DFT-PBEsol run on α-cristobalite SiO₂(101) surface with 4.9 single silanol groups per nm², band of the Mo-O stretch of O bonded to Mo and Si (mixed with the Si-O stretch of O bonded to Mo and Si; one mode per cell) at the reacting site before the step O-MoCl4* + H2S → O-MoCl3(SH)* + HCl (earlier: MoCl5 binds at O-H and loses Cl as HCl), slab model with a cell area of 1.6 nm² finished: average length of the stretching bonds = 1.792 Å
DFT-PBEsol run on NH₂/NH-terminated β-Si₃N₄(0001) (6.0 NH₂ nm⁻², 6.0 NH nm⁻²), band of the antisymmetric Si-N stretch of NH2 bonded to two Si (one mode per cell) at the reacting site before the step N-MoCl4* + NH3 → N-MoCl3(NH2)* + HCl (earlier: MoCl5 binds at N-H and loses Cl as HCl; one surface proton had also moved), slab model with a cell area of 1.5 nm² finished: average length of the stretching bonds = 1.829 Å
r2SCAN+rVV10 run on hydroxylated monoclinic HfO2(-111), with 2.3 terminal OH and 2.3 bridging OH per nm², band of the O-H stretch of hydrogen-bonded OH bonded to two Hf (3 modes per cell) at the reacting site before the step O-H* + TiCl4 → O-TiCl3* + HCl, 1.3 nm² cell finished: average length of the stretching bonds = 0.997 Å, Cartesian interatomic force constant along the bond = 34.0 eV/Å², H···O hydrogen-bond length = 1.73 Å
DFT-PBEsol run on bare Ru(0001), band of the symmetric Ru-C stretch of CH3 bonded to three Ru (one mode per cell) at the reacting site before the step Me* → CH2* + H* (earlier: Me is adsorbed alone), 1.0 nm² cell finished: average length of the stretching bonds = 2.238 Å